DFT results

Formula	Symmetry	Case	Theory	Result
TaWS2Se2	No. 6	Cl_Se center (site 1 of 4), 1 out of 8	MS1	density of states within about 0.4 eV of the Fermi energy 0.350 states/eV per atom
LiRaFeF6	No. 149	-	DSH	calculated width of the largest electronic gap close to EF 10.97 eV; calculated energy separation between the highest filled and lowest empty states 10.97 eV; maximum local spin moment 4.473 μ_B